{"compound": "P4/mmm PdHg(110) on Pnma Sb2Se3(100)", "method": "r2SCAN+rVV10 with HSE06 band edges", "remark": "this method failed a lab check: a barrier's change between two metals on one substrate", "electron barrier [eV]": 0.36, "hole barrier [eV]": 0.98}